NaScSe$_2$ [R$\bar{3}$m, No. 166] by r2SCAN -> mean lattice thermal conductivity at 300 K 5.323 W/(m K), lattice thermal conductivity across the c axis at 300 K 6.662 W/(m K), lattice thermal conductivity along the c axis at 300 K 2.646 W/(m K), mean lattice thermal conductivity at 300 K with a single isotope of each element 5.462 W/(m K)
VHf$_2$S$_2$Se$_4$ [C2, No. 5], lattice fixed to that of SnHf$_2$S$_2$Se$_4$ by r2SCAN -> net moment 0.12 μB/atom